First-principles data

[r²SCAN] Ba2InSn2 (C2/m, no. 12): interband part of Im ε(ω) at a photon energy of 0.5 eV = 21, interband part of Im ε(ω) at a photon energy of 0.75 eV = 19, interband part of Im ε(ω) at a photon energy of 1 eV = 15, interband part of Im ε(ω) at a photon energy of 1.25 eV = 16, interband part of Im ε(ω) at a photon energy of 1.5 eV = 18, interband part of Im ε(ω) at a photon energy of 2 eV = 20
[r²SCAN+rVV10] C9H8CuN4O3 (P-1, no. 2): occupation n_3d per Cu atom = 9.3, centroid of the occupied Cu 3d PDOS (E_VBM = 0) = -2.08 eV, occupation n_2p per C atom = 2.6, centroid of the occupied C 2p PDOS (E_VBM = 0) = -5.59 eV, occupation n_2p per O atom = 4.7, centroid of the occupied O 2p PDOS (E_VBM = 0) = -4.58 eV
[r²SCAN] ZrPtH (P4/nmm, no. 129): theoretical energy band gap = 0.00 eV
[r²SCAN+U+rVV10] Ag2CdMnBr6 (R3, no. 146): mn* parallel to the (001) plane = 0.26 m0, me* along c = 0.27 m0